Calculated properties

| formula | symmetry | system | method | result |
|---|---|---|---|---|
| monoclinic Ta2Nb2AsP3 | C2, No. 5 | +2% uniaxial strain parallel to [100] | GGA-PBE | strain energy per atom 7.018 meV atom⁻¹; tension-positive uniaxial stress 6.943 GPa |
| TbCoGa5 | P4/mmm | +2.4% biaxial strain in the (100) plane | PET-OMat-S (machine-learned potential) | strain energy per atom 11.06 meV atom⁻¹; direction-averaged in-plane stress σ_ip (positive for tension) 3.920 GPa |
| trigonal InGa2As2Sb | P3m1, No. 156 | -2.4% uniaxial strain parallel to [1-100] | PBE+D3(BJ) | strain energy per atom 3.837 meV atom⁻¹; tension-positive uniaxial stress -1.851 GPa |
| orthorhombic gallium orthoniobate (GaNbO4) | Cmmm, No. 65 | +0.5% (001) biaxial strain | PET-OMat-S+D3(BJ) (machine-learned potential) | strain energy per atom 0.619 meV atom⁻¹; direction-averaged in-plane stress σ_ip (positive for tension) 1.719 GPa |
| GaPO4 | I-4 | +2.4% uniaxial strain along [110] | r2SCAN meta-GGA | strain energy per atom 0.635 meV atom⁻¹; tension-positive uniaxial stress 0.880 GPa |
| cubic perovskite barium tin oxide | - | +1% [111] uniaxial strain, lateral dimensions fixed | GGA-PBEsol | strain energy per atom 1.007 meV atom⁻¹; tension-positive uniaxial stress 2.671 GPa |
| norsethite BaMgC2O6 | R-3m, No. 166 | +2.25% (10-10) biaxial strain | GGA-PBE | strain energy per atom 4.548 meV atom⁻¹; direction-averaged in-plane stress σ_ip (positive for tension) 2.728 GPa |
| orthorhombic BaSrRu2O6 | Imm2, No. 44 | -1.5% uniaxial strain parallel to [010] | SevenNet-0 (machine-learned potential) | strain energy per atom 1.175 meV atom⁻¹; tension-positive uniaxial stress -1.913 GPa |
| open-framework elemental silicon (Si24) | - | -1.5% (001) biaxial strain | spline MEAM (force field) | strain energy per atom 7.052 meV atom⁻¹; direction-averaged in-plane stress σ_ip (positive for tension) -3.511 GPa |
| tetragonal SnGeSi6 | P-42m, No. 111 | +2.25% uniaxial strain parallel to [110] | PW91 | strain energy per atom 4.546 meV atom⁻¹; tension-positive uniaxial stress 2.850 GPa |
| tetragonal YFe2Si2 | I4/mmm, No. 139 | -1% (001) biaxial strain | PET-OMat-S (machine-learned potential) | strain energy per atom 2.016 meV atom⁻¹; direction-averaged in-plane stress σ_ip (positive for tension) -2.127 GPa |
| CuGaAsBr | I212121 | +2.25% shear strain between [100] and [010] | GGA-PBE | strain energy per atom 1.162 meV atom⁻¹ |
| rhombohedral PbZnSe2 | R-3m, No. 166 | -2.4% (0001) biaxial strain | GGA-PBEsol | strain energy per atom 8.106 meV atom⁻¹; direction-averaged in-plane stress σ_ip (positive for tension) -2.382 GPa |
| Mg4Se3Te | Cm | +3% biaxial strain in the (001) plane, other dimensions held | GGA-PBEsol | strain energy per atom 14.15 meV atom⁻¹; direction-averaged in-plane stress σ_ip (positive for tension) 2.602 GPa |
| rhombohedral LaYAl2O6 | R32, No. 155 | +0.5% uniaxial strain parallel to [0001] | GGA-PBE | strain energy per atom 0.255 meV atom⁻¹; tension-positive uniaxial stress 1.609 GPa |
| tetragonal RbAgO | I4/mmm, No. 139 | (001) biaxial strain, ε_∥ = -1.5%, ε_⊥ = 0 | GGA-PBEsol | strain energy per atom 2.751 meV atom⁻¹; direction-averaged in-plane stress σ_ip (positive for tension) -1.168 GPa |
| monoclinic Ni4Hg3Sn3 | P2/m, No. 10 | +1.5% (001) biaxial strain | PET-OMat-S (machine-learned potential) | strain energy per atom 3.305 meV atom⁻¹; direction-averaged in-plane stress σ_ip (positive for tension) 1.884 GPa |
| K6ZnS4 | P63mc | +1.5% uniaxial strain along [11-20] | MACE-MPA-0 (machine-learned potential) | strain energy per atom 0.661 meV atom⁻¹; tension-positive uniaxial stress 0.474 GPa |
| TiSn2S3Se3 | - | 2D sheet, uniaxial strain ε_xx = -1%, x ∥ shortest lattice vector | GGA-PBEsol | strain energy per atom 0.736 meV atom⁻¹; uniaxial stress as force per unit width (positive for tension) -0.560 N/m |
| orthorhombic tetraindium triselenide (In4Se3) | Pnnm, No. 58 | +1.2% (001) biaxial strain | GGA-PBEsol | strain energy per atom 1.214 meV atom⁻¹; direction-averaged in-plane stress σ_ip (positive for tension) 0.587 GPa |
| TiW4 | C2/m | -1.5% uniaxial strain along [010] | PET-OMat-S (machine-learned potential) | strain energy per atom 2.775 meV atom⁻¹; tension-positive uniaxial stress -3.660 GPa |
| RuTe2 | Pa-3 | +3% biaxial strain in the (001) plane, other dimensions held | PET-OMat-S (machine-learned potential) | strain energy per atom 32.69 meV atom⁻¹; direction-averaged in-plane stress σ_ip (positive for tension) 7.187 GPa |
| carbon (C) | - | 2D sheet, biaxially strained in plane by +0.8% | r2SCAN meta-GGA | strain energy per atom 4.236 meV atom⁻¹; average in-plane stress (tensile positive) 3.307 N/m |
| HfO2 | P42/nmc | +1% uniaxial strain along [001] | PET-OMAD-S (machine-learned potential) | strain energy per atom 0.964 meV atom⁻¹; tension-positive uniaxial stress 2.714 GPa |